First-principles data

Q: What does optB88-vdW//r²SCAN+rVV10 give for a full inhibitor layer of FC6H4NH2 (bound by FC6H4NH2 → C6H5NF* + H*, opening a bond of the surface) on model SiOCH: methylated a-SiO2, 2.8 Si-CH3 nm⁻², 1.4 OH nm⁻² (1.45 nm² surface unit cell, packing density 3.4 molecules/nm²) (remark: r2SCAN+rVV10 missed its lab check on layers' densities and losses; one patch of a glass that a learned potential made; the slab may have a lower form; this layer may not form)?
A: The mean ΔEr per molecule is -0.68 eV and the reaction energy of putting back the most weakly held molecule is -0.54 eV.

Task: estimate the optB88-vdW//r²SCAN+rVV10 result for a full inhibitor layer of HCOOH (bound by HCOOH → CHO2* + ½ H2) on clean W(110) surface (1.48 nm² surface unit cell, packing density 7.4 molecules/nm²) (remark: r2SCAN+rVV10 missed its lab check on layers' densities and losses; its electronic state is in doubt; the full layer is bonded otherwise than a lone molecule).
Answer: mean ΔEr per molecule -2.12 eV and reaction energy of putting back the most weakly held molecule -1.26 eV